First-principles data

Within r2SCAN, the AlSb(110)–Ru2Si interface is found to have an interfacial energy of 0.851 J/m2.

Pnma SrCaGe(001) on R-3c Ga2O3(01-12), fit 2 was studied in r2SCAN+rVV10 with HSE06 band edges, where its valence-band edge of SrCaGe above that of Ga2O3 equals 4.76 eV and its conduction-band edge of SrCaGe above that of Ga2O3 equals 0.985 eV.

Au(001) in contact with ZnO(10−10) (wurtzite structure) was studied in r2SCAN+rVV10 with HSE06 band edges, where its n-type SBH equals 0.680 eV. As measured, Au on ZnO has a Schottky barrier for electrons of 0.65 eV (300 K, n-type, highest reported value).

tetragonal InGaP2(001) [zincblende (100)] on a cubic NaCl(100) substrate was studied in r2SCAN+rVV10 with HSE06 band edges, where its valence-band edge of InGaP2 above that of NaCl equals 3.90 eV and its conduction-band edge of InGaP2 above that of NaCl equals -1.01 eV.

Within r2SCAN+rVV10, antifluorite Na2Te(110) grown on tetragonal CaO2(001) is found to have a work of interfacial separation of 0.566 J/m2, a shortest interatomic distance across the interface of 2.00 Å and a dipole potential step across the interface of 0.228 eV.

Within r2SCAN+rVV10, P63/mmc Ti2GaN(0001) on Fm-3m Ag(111) is found to have a work of interfacial separation of 3.70 J/m2, a shortest interatomic distance across the interface of 2.87 Å and a work function of Ti2GaN minus that of Ag of 0.441 eV.

R-3m BaGeF6(11-20) on R-3m KLaTe2(01-12), fit 2 was studied in r2SCAN+rVV10 with HSE06 band edges, where its valence-band edge of BaGeF6 above that of KLaTe2 equals -5.45 eV and its conduction-band edge of BaGeF6 above that of KLaTe2 equals 1.15 eV.

Within HSE06 + SOC, Zn0.0625Cd0.9375Te/MgTe on CdTe(001) is found to have a conduction-band edge of MgTe above that of Zn0.0625Cd0.9375Te of 0.980 eV, a valence-band edge of Zn0.0625Cd0.9375Te above that of MgTe of 0.686 eV, a computed band gap of Zn0.0625Cd0.9375Te of 1.27 eV and a computed band gap of MgTe of 2.93 eV.